monoclinic Al7GaN8 [Cm], niobium-on-aluminum substitution, an ordered alloy, on the 4b site with 4 N neighbours at a mean 1.89 Å / HSE (remark: a charge may not be stable) / lowest stable charge: -1 e
gallium(III) nitride (GaN), germanium-on-gallium substitution neighboring a manganese-on-gallium substitution, in its lowest form at each charge / HSE (remark: the pair may not be bound; not checked against measurements) / transition level above valence band (+2/+1): 0.47 eV / pressure coefficient of the transition level's height above the valence band (+2/+1): 5 meV/GPa / pressure coefficient of the transition level's depth below the conduction band (+2/+1): 33 meV/GPa
aqueous-phase oxidation of Ge(SiH3)2(OH)-SiH3 (a model cluster for SiGe) with H2O2 at the Ge-Si bond, 3 further explicit waters, etchant at 1 mol/L, multistep oxidation / ωB97M-V/SMD//B3LYP-D4 (remark: this method missed its lab check; ωB97M-V's barriers for Ge and SiGe are far above those from measured etch rates) / gas-phase electronic part of the Gibbs energy barrier at 25 °C: 13.6 kJ/mol / continuum solvation part of the Gibbs energy barrier at 25 °C: 6.3 kJ/mol / zero-point part of the Gibbs energy barrier at 25 °C: 5.7 kJ/mol / thermal enthalpy part of the Gibbs energy barrier at 25 °C: -3.3 kJ/mol / entropic (-TΔS) part of the Gibbs energy barrier at 25 °C: 59.8 kJ/mol
amorphous oxide of In and Ga in the atomic ratio 1:2, Ga atom (neighbours O at 1.87, 1.87, 1.87 and 1.99 Å; H at 1.78 Å; nearest metal In at 3.00 Å; 1.78 Å from the defect) at interstitial H (charge -1; as H on metal; nearest metals Ga at 1.8 Å, In at 2.0 Å, In at 2.7 Å, Ga at 3.2 Å and In at 3.4 Å) / LAK ΔSCF on r²SCAN geometries (remark: not checked against measurements; a learned potential made the glass; usually not the lowest form at this charge; without the cell's charged background, about 0.2 eV higher per unit of positive charge) / core-level Ga 2p binding-energy shift (relative to its element's mean in the defect-free film): -0.15 eV
In-Ga-Zn oxide (amorphous, 1:1:2 metal atomic ratio), O atom (bonded to 2 In and 2 Zn; 3.27 Å from the defect) at an O vacancy holding two H (charge 0; as two H on metals; the missing O was bonded to 1 In, 1 Ga and 2 Zn; nearest metals In at 2.1 Å, Zn at 2.1 Å, Zn at 2.1 Å, Ga at 2.5 Å and Zn at 3.4 Å) / HSE06 on r²SCAN geometries (remark: such values missed their lab check; a learned potential made the glass) / quadrupole coupling C_Q of ¹⁷O: -0.86 MHz
reactant complex of the gas-phase ligand exchange MoO2(acac)2 + BH3 → MoH(O)2(acac) + BH2OC(CH3)(CHC(CH3)(O)), singlet; acac: acetylacetonate / ωB97X-D3(BJ) / entropy at 298 K and 1 bar relative to the separated reactants: -145.9 J/(mol K) / O-B distance (additional bond between the two reactants): 1.58 Å / O-B Mayer bond order (additional bond between the two reactants): 0.56 / total Hirshfeld charge on the first reactant's atoms: 0.38 e
hexagonal 2H-MoS2 (P63/mmc) with S sites 1% occupied by Se (3.7×10²⁰ dopants/cm³), bulk layered crystal, periodic array of neutral dopants, at the undoped r2SCAN+rVV10 lattice, no spin-orbit coupling / LAK on r²SCAN+rVV10 geometries (remark: not checked against measurements) / shift of the valence band edge on doping (aligned at the host's cores): -0.001 eV / spectral weight kept by the valence band edge: 100 % / share of the valence band edge on Se: 0.3 % / shift of the conduction band edge on doping (aligned at the host's cores): -0.004 eV / spectral weight kept by the conduction band edge: 100 % / share of the conduction band edge on Se: 0.4 %
initially bare monoclinic HfO2(-111), after adsorbing 5.3 HBr per nm², removal of one surface atom as H2O(g), 1.31 nm² cell / RPBE//r²SCAN+rVV10 (remark: not checked against measurements; a rebuilt layer, which a real surface needn't reach; an upper bound) / removal energy (at the easiest site found, with any ligands taken from the surface): 0.67 eV
gas-phase ligand exchange MoH2(EtCp)2 + Zn(C2H5)2 → MoH(C2H5)(EtCp)2 + ZnH(C2H5) / ωB97M-V//ωB97X-D3(BJ) / Eckart tunneling factor at the highest transition state (100 °C): 1.1 / Eckart tunneling factor at the highest transition state (200 °C): 1.1 / Eckart tunneling factor at the highest transition state (300 °C): 1 / Eckart tunneling factor at the highest transition state (400 °C): 1
the reaction AlH3I* → AlH3* + I* on Al-terminated D023-ZrAl3(110) / rev-vdW-DF2 / Al-I distance in the transition state (breaking bond): 3.19 Å / magnitude of the transition state's imaginary frequency (rigid slab): 33 cm-1 / net Bader charge on the adsorbate in the transition state: -1.80 e / zero-point correction to the forward barrier: -0.02 eV
TS2 for the aqueous HO2⁻ oxidation of the Si-Si bond in the Si(SiH3)F2-SiH3 silicon cluster, no further explicit waters, etchant at 1 mol/L, multistep oxidation; at this point: Si-O forms and Si-O breaks / ωB97M-V/SMD//B3LYP-D4 / Si-Si Wiberg bond order (bond to the leaving group): 0.92 / intrinsic atomic orbital charge on the central Si: 1.15 e / intrinsic atomic orbital charge on the leaving Si: 0.37 e
C-for-Si substitution in the near-interface region of SiO2 on polar-oriented 4H-SiC, 2.3 Å into the amorphous SiO2 from interface 2, the C face, (000-1), of 4H-SiC against SiO2, at a site bonded to 4 O / HSE (remark: one site in one model; a metastable level; includes a wider rearrangement of the stack; involves a charge that breaks a bond of the interface's own; not converged with the cell's size; this method missed its lab check; includes rebonding) / mass-weighted displacement ΔQ between the charge states (0/-1): 22.0 amu^½ Å
amorphous oxide of In and Zn in the atomic ratio 2:1, H atom (neighbours In at 1.87 Å (which has 5 O), In at 1.92 Å (4 O); nearest O at 2.59 and 2.59 Å) at interstitial H (charge -1; as H on metal; nearest metals In at 1.9 Å, In at 1.9 Å, In at 2.5 Å, In at 3.1 Å and In at 3.4 Å) / LAK on r²SCAN geometries (remark: such values missed their lab check, which had only other elements; a learned potential made the glass; the structure isn't a minimum in HSE06; usually not the lowest form at this charge; includes a lasting rearrangement of the glass) / quadrupole coupling C_Q of ²H: -0.039 MHz / field-gradient asymmetry η: 0.79
amorphous oxide of In and Zn in the atomic ratio 1:2, Zn atom (neighbours O at 1.96, 1.97, 2.02 and 2.37 Å; H at 1.64 Å; nearest metal In at 2.97 Å; 1.64 Å from the defect) at interstitial H (charge -1; as H on metal; nearest metals Zn at 1.6 Å, In at 1.8 Å, Zn at 2.3 Å, Zn at 3.3 Å and In at 3.4 Å) / r²SCAN (remark: such values missed their lab check; a learned potential made the glass; usually not the lowest form at this charge; the sign means little, as η is near 1) / quadrupole coupling C_Q of ⁶⁷Zn: 8.8 MHz / field-gradient asymmetry η: 0.83
Ni3Al [Pm-3m], P migration by the interstitial mechanism, on the way P takes a site of Ni and pushes that atom out, under 1 bar each of PH3 and H2, as if the solution stayed dilute and no compound formed / r²SCAN+rVV10 + harmonic transition-state theory on rescaled r²SCAN geometries and vibrations (remark: not checked against measurements; run without spin, though r2SCAN would give the crystal moments; beyond the dilute limit, so only a formal value) / log10 of the permeability in atoms/(m s) (800 °C): 13.9
ScN [Fm-3m], (100) surface, 15.7 Å slab, relaxed in the 1×1 cell, cut between atomic planes 2.25 Å apart, with Sc and N outermost on both sides, for the Sc atom 0.01 Å below the outermost atom / r²SCAN / outward displacement from the bulk site: -0.06 Å / lateral displacement from the bulk site: 0.00 Å / Bader charge: 1.87 e / shortest Sc-N distance: 2.178 Å
hexagonal AlTa2C [P6_3/mmc], silver-on-carbon substitution / r²SCAN / magnetic moment of Ag: 0 μB / relaxation volume: 20.3 Å³ / shortest Ag-Ta distance: 2.46 Å / shortest Ag-C distance: 3.09 Å
amorphous Ga-Zn oxide (Ga:Zn = 1:2), O atom (neighbours Ga at 1.87 Å (which has 4 O), Zn at 1.96 Å (4 O), Zn at 2.03 Å (4 O), Zn at 2.12 Å (4 O); 2.69 Å from the defect) at an O vacancy (charge +2; the missing O was bonded to 1 Ga and 2 Zn; nearest metals Zn at 2.3 Å, Zn at 2.6 Å, Ga at 2.9 Å, Zn at 3.1 Å and Zn at 3.1 Å) / HSE06 on r²SCAN geometries (remark: such values missed their lab check; a learned potential made the glass) / quadrupole coupling C_Q of ¹⁷O: 2.76 MHz / field-gradient asymmetry η: 0.83
SiH2I adsorbed on the PF3-precovered (4.3 nm⁻²), Co/Si-terminated CoSi(100) surface, 1.17 nm² cell / optB88-vdW//rev-vdW-DF2 (remark: the same calculation in rev-vdW-DF2 missed its lab check on clean surfaces) / formation energy (against SiH4(g), HI(g) and H2(g)): -1.61 eV / change in adsorption energy from the clean surface (positive if weaker): 0.93 eV
cubic nickel disilicide (NiSi2) [Fm-3m], copper-on-nickel substitution / optB86b-vdW on r²SCAN geometries (remark: not checked against measurements) / solution energy (against bulk Cu and bulk Ni): 1.82 eV
bare β-Si3N4(0001), F atom (in F3Si; bonded to Si, and to Si of the surface) of reacted SiF4 (split into F3Si (on N and Si) and F (on Si)), coverage 0.67 per nm² / PBEsol ΔSCF on r²SCAN+rVV10 geometries (remark: not checked against measurements; the surface is metastable, as it has a lower form; other products may be lower) / core-level F 1s binding-energy shift (relative to F bonded to Si in gaseous SiF4): 0.09 eV
short-circuited VN(111)/Al0.86B0.14N(0001)/VN(111) capacitor with a wurtzite film and V-terminated electrodes, 8 cation planes thick, ordered alloy with zigzag chains of the rarer cation, rock-salt VN strained to fit the film, single domain, planes counted from the interface that the polarization points away from / r²SCAN+rVV10 (remark: not checked against measurements; an interface reacted) / out-of-plane polar cation-anion offset in cation plane 7: 0.56 Å / out-of-plane polar cation-anion offset in cation plane 8: 0.53 Å
In-Ga-Zn oxide (amorphous, 2:1:3 metal atomic ratio), O atom (bonded to 2 In and 1 Zn; 2.82 Å from the defect) at interstitial H (charge -1; as a hydroxyl; nearest metals Zn at 2.1 Å, Zn at 2.3 Å, Zn at 2.4 Å, In at 2.5 Å and In at 2.7 Å) / LAK on r²SCAN geometries (remark: such values missed their lab check; a learned potential made the glass; the structure isn't a minimum in HSE06; metals trap two of the electrons, and in HSE06 such forms are almost never as stable as charge +1; includes a lasting rearrangement of the glass) / quadrupole coupling C_Q of ¹⁷O: 3.12 MHz
Rh-substituted hexagonal MoSi2(10-11) (one Mo site, 2.4 Å below the Si-terminated surface) / rev-vdW-DF2 / height of Rh above the clean surface's top atoms: -2.47 Å / displacement of Rh from the lattice site: 0.15 Å / distance from Rh to the nearest Si: 2.48 Å / distance from Rh to the nearest Mo: 3.02 Å / Bader charge of Rh: -0.81 e / largest displacement of a host atom: 0.35 Å